DFT results

## an O vacancy with added 2 H near the interface of amorphous La2O3 on amorphous SiO2, 1.8 Å into the amorphous La2O3 from interface 1
HISS results
remark: one site in one model; shallow levels aren't counted; the passivant doesn't stay bonded at the defect; the defect moves or rebonds away from this site; includes a wider rearrangement of the stack; a stable charge may be missing; its depth differs with its charge
q(EF = E_VBM), a-La₂O₃: 4 e
equilibrium charge state at EF = EC in a-La₂O₃: 0.00 e